DFT results

PBEsol on r2SCAN+rVV10 geometries run on short-circuited W(110)/Pca2_1-Hf0.5Zr0.5O2(001)/W(110) heterostructure, single-domain ordered alloy film of 8 cation planes, atomically sharp contacts to bcc tungsten strained to match it, P with respect to cubic fluorite, 1/2 additional fluorine per outermost cation at the upper contact, polarized toward that contact (remark: not checked against measurements) finished: out-of-plane electric field in the film (negative if it opposes the polarization) = 3.0 MV/cm
LDA on r2SCAN+rVV10 geometries run on a shorted capacitor of wurtzite Al0.67Sc0.33N (0001) between Pt(111) electrodes, 8 cation planes thick, ordered alloy with zigzag chains of the rarer cation, fcc Pt strained to fit the film, abrupt single-domain model, with Ru in place of the metal of the electrode's first plane at its top interface, polarized away from the top interface (remark: not checked against measurements; an electrode reconstructed) finished: out-of-plane electric field in the film (negative if it opposes the polarization) = 3.3 MV/cm